First-principles data

a-InGaZnO4 at a low density of 4.75 g/cm³, O atom (neighbours In at 2.11 Å (which has 5 O), In at 2.14 Å (5 O), In at 2.26 Å (5 O)), defect-free, quenched sample 1, 1 eV broadening, energy scale calibrated to ZnO's measured peak by r2SCAN with a full core hole (remark: such values missed their lab check; a learned potential made the glass) → O K-edge onset energy (σ = 0.25 Mb) 530.78 eV, center of mass of the O K-edge XAS spectrum between 528 and 548 eV 537.91 eV, O K-edge NEXAFS peak position (1st of 3) 532.0 eV, energy of the 2nd of 3 maxima in the oxygen K-edge X-ray absorption spectrum 534.1 eV, O K-edge photoabsorption peak location (no. 3 of 3) 538.3 eV
hydroxylated α-cristobalite SiO2(101) (single silanols, 4.9 OH/nm²), Si atom (in C4H12NSi; bonded to 2 H and N, and to O of the surface) of the adsorbed product of the step O-H* + SiH2(NEt2)2 → O-SiH2(NEt2)* + HNEt2, coverage 0.61 per nm² by PBEsol ΔSCF on r2SCAN+rVV10 geometries (remark: its lab check passed, but had no case like this; the product may have lower forms) → Si 2p3/2 binding energy (referenced to the vacuum level of the adsorbate-free surface, calibrated to one measured line) 107.31 eV, silicon 2p3/2 core-electron binding energy shift (ΔCEBE) from the same level in the substrate -1.09 eV